| Compound | Space group | Theory | Result |
|---|---|---|---|
| MgMnFeO$_{4}$ | P4$_{1}$22 | r2SCAN meta-GGA | T$_{C}$ 485 K; T$_{ord}$ (mean field) 707 K; Θ$_{CW}$ -722 K; magnon band width 110 meV; spin-wave exchange stiffness D 1170 meV Å²; exchange stiffness A 6.4 pJ/m |
| KSbS$_{3}$ | P2$_{1}$ | r²SCAN+rVV10 | E(VB) − E(VB−1) 0.24 eV |
| Y$_{3}$Cu$_{8}$Zn | R3m | r2SCAN meta-GGA | optical dielectric constant (real part, 633 nm) -4.5; imaginary permittivity ε″ at 633 nm 15 |
| ScPd$_{7}$Si$_{2}$ | I4/mmm | r2SCAN meta-GGA | modulus of rigidity (G) 57.4 GPa; elastic modulus (E) 155 GPa; Poisson's ratio ν 0.35; D$_{calc}$ 9.10 g cm⁻³; bulk modulus −V(∂P/∂V) 170 GPa; universal anisotropy index A^U 0.69 |
| ZnBeTe$_{2}$ | Cm | r²SCAN+rVV10 | E(VB) − E(VB−1) 0.02 eV |
| Sr$_{2}$NiPdGa$_{4}$ | Amm2 | r2SCAN meta-GGA | reflectance (λ = 450 nm) 42 %; reflectance (λ = 550 nm) 45 %; reflectance (λ = 633 nm) 56 %; reflectance (λ = 650 nm) 60 % |
| Ba$_{8}$GeN$_{2}$ | C2/m | r²SCAN+rVV10 | average net Bader charge per Ba atom 0.80 e; average net Bader charge per Ge atom -2.13 e; average net Bader charge per N atom -1.87 e |
| NaPa(AsO$_{4}$)$_{2}$ | I-4m2 | r2SCAN meta-GGA | sodium electric field gradient (V$_{zz}$) 0.89 ×10²¹ V/m²; (V$_{xx}$ − V$_{yy}$)/V$_{zz}$ at the Na site 0.00; Na quadrupolar coupling constant C$_{Q}$ (absolute value) 2.24 MHz; frequency of the uppermost Na NQR line 1.12 MHz; protactinium electric field gradient (V$_{zz}$) -22.3 ×10²¹ V/m²; (V$_{xx}$ − V$_{yy}$)/V$_{zz}$ at the Pa site 0.00 |